Computed values

Task: estimate the GGA-PBEsol result for trigonal ordered Sn₀.₂₅Si₁.₂₅Ge₀.₅C (space group P3m1, no. 156).
Answer: energy of formation 0.33 eV/atom

Task: estimate the rSCAN result for hexagonal LaRu₃Si₂ (space group P6/mmm, no. 191) (remark: doubtful: it includes the strain energy of another functional's geometry).
Answer: energy of formation -0.67 eV/atom

Q: What does GGA-PBEsol give for Ga6PAs5 (space group P3m1)?
A: The energy of formation is -0.31 eV/atom.

Q: What does PET-MAD-S 1.6 (machine-learned potential) give for trigonal GaAlBAs₃ (space group P3m1, no. 156)?
A: The energy of formation is -0.19 eV/atom.

Task: estimate the GGA-PBEsol result for Ga3N2Sb (space group P3m1).
Answer: energy of formation -0.29 eV/atom

Task: estimate the PET-OMAD-S+D3(BJ) (machine-learned potential) result for tetragonal LiBiSe₂ (space group P4mm, no. 99).
Answer: energy of formation -0.66 eV/atom

Q: What does GGA-PBE give for tetragonal RuCuTi₂ (space group P4/mmm, no. 123) (remark: doubtful: it includes the strain energy of another functional's geometry)?
A: The energy of formation is -0.38 eV/atom.

Q: What does r²SCAN give for cubic Sr₂ZrGeO₆ (space group Fm-3m, no. 225)?
A: The energy of formation is -3.06 eV/atom.

Q: What does PBE+U give for orthorhombic RbNiSiO₄ (space group Pna2₁, no. 33)?
A: The energy of formation is -2.17 eV/atom.

Task: estimate the GGA-PBEsol result for orthorhombic ordered LuTa₀.₅Nb₀.₅O₄ (space group Immm, no. 71).
Answer: energy of formation -3.17 eV/atom

Task: estimate the GGA-PBE result for tetragonal CsLaSn₂S₆ (space group P4/mmm, no. 123) (remark: doubtful: it includes the strain energy of another functional's geometry).
Answer: energy of formation -0.86 eV/atom

Q: What does PBE+U give for trigonal Fe₂SeO₆ (space group P321, no. 150)?
A: The energy of formation is -1.41 eV/atom.

Task: estimate the r²SCAN result for orthorhombic ordered PtGe₀.₅Si₀.₅ (space group Pmc2₁, no. 26) (remark: doubtful: it includes the strain energy of another functional's geometry).
Answer: energy of formation -0.57 eV/atom

Q: What does rSCAN give for rock-salt HgTe (space group Fm-3m) (started as rocksalt)?
A: The energy of formation is -0.05 eV/atom.
In the lab, HgTe (F-43m) shows a formation enthalpy of -7.6 kcal/mol (298 K).

Task: estimate the GGA-PBE result for trigonal TaMoS₂Se₂ (space group P3m1, no. 156) (remark: doubtful: it includes the strain energy of another functional's geometry).
Answer: energy of formation -0.84 eV/atom

Task: estimate the PET-OMat-S (machine-learned potential) result for trigonal Ge₂SbGaS₅ (space group P3m1, no. 156) (remark: doubtful: it includes the strain energy of another functional's geometry).
Answer: energy of formation -0.28 eV/atom